DFT results

According to r2SCAN, KCoVSe3 [P21/m] has an electron density of states mass of 11 m_e, an effective density of conduction states at 300 K of 9e+20 per cm³, a distance to the next conduction band of its spin of 0.00 eV, a hole mass of 4.1 m_e, a hole density of states mass of 6.9 m_e and an effective density of valence states at 300 K of 4.6e+20 per cm³.
At the r2SCAN+U+rVV10 level, Br3 Fe1 H4 N1 [P1, No. 1] shows an electron density of states mass of 4.7 m_e, an effective density of conduction states at 300 K of 2.5e+20 per cm³, a distance to the next conduction band of its spin of 0.02 eV, a hole density of states mass of 24 m_e, an effective density of valence states at 300 K of 3e+21 per cm³ and a distance to the next valence band of its spin of 0.00 eV.
At the r2SCAN+U level, SrCr2O4 [P21/m] shows an electron density of states mass of 3.0 m_e, an effective density of conduction states at 300 K of 1.3e+20 per cm³, a distance to the next conduction band of its spin of 0.12 eV, a hole mass of 4.5 m_e, a hole density of states mass of 5.3 m_e and an effective density of valence states at 300 K of 3.1e+20 per cm³.
At the r2SCAN+U level, Mn1 O21 P6 Ta2 [P2₁/c, No. 14] shows an electron density of states mass of 4.8 m_e, an effective density of conduction states at 300 K of 2.7e+20 per cm³, a distance to the next conduction band of its spin of 0.00 eV, a distance to the conduction bottom of the other spin of 0.03 eV, a hole mass of 46 m_e and a hole density of states mass of 12 m_e.
According to r2SCAN, Mn1 Nd1 O1 Sb1 [P4/nmm, No. 129] has an electron density of states mass of 4.3 m_e, an effective density of conduction states at 300 K of 2.3e+20 per cm³, a distance to the next conduction band of its spin of 0.00 eV, a hole mass of 0.53 m_e, a hole density of states mass of 2.8 m_e and an effective density of valence states at 300 K of 1.2e+20 per cm³.
At the r2SCAN+U level, F5 Sr1 W1 [C2/c, No. 15] shows an electron density of states mass of 0.63 m_e, an effective density of conduction states at 300 K of 1.2e+19 per cm³, a distance to the next conduction band of its spin of 0.91 eV, a hole density of states mass of 24 m_e, an effective density of valence states at 300 K of 2.9e+21 per cm³ and a distance to the next valence band of its spin of 0.23 eV.
According to r2SCAN, Ag3 Bi3 S8 Zr1 [R3̄m, No. 166] has an electron density of states mass of 0.78 m_e, an effective density of conduction states at 300 K of 1.7e+19 per cm³, a distance to the next conduction band of 0.15 eV, a hole mass of 0.28 m_e, a hole density of states mass of 0.79 m_e and an effective density of valence states at 300 K of 1.8e+19 per cm³.
At the r2SCAN+rVV10 level, Al1 Au2 In1 Te4 [I4̄, No. 82] shows an electron density of states mass of 0.033 m_e, an effective density of conduction states at 300 K of 1.5e+17 per cm³, a distance to the next conduction band of 1.63 eV, a hole mass of 0.44 m_e, a hole density of states mass of 0.66 m_e and an effective density of valence states at 300 K of 1.3e+19 per cm³.